First-principles data

When B on C's site next to B on Si's site in 4H-SiC (P63mc) (4H polytype, charge -1, spin 1/2, on the hexagonal site of Si and the quasi-cubic site of C, about Cs symmetry, nucleus: C with 4 Si at 1.88 to 1.91 Å, 3.14 Å from the atom with the most spin, mean of 2 alike) is calculated with HSE06, the ¹³C Fermi contact term a is 9.77 MHz, the anisotropic ¹³C HFC A_aniso (A∥ = A_iso + 2A_aniso) is 3.68 MHz, the spin-up minus spin-down electron count in the atom's Voronoi cell is 0.033 electrons, the net s-electron spin within the atom's projector augmented-wave sphere is 0.002 electrons and the atomic p spin population ρ_p (PAW sphere) is 0.019 electrons.